Q: What does r²SCAN give for Cd1 Cl6 K1 Rb1 Sn1 (R3) (remark: doubtful: the cell and its end members may not have kept one structure)?
A: The ΔH_mix relative to Rb2CdSnCl6 (R-3) and K2CdSnCl6 (R-3) is 1.121 meV atom⁻¹.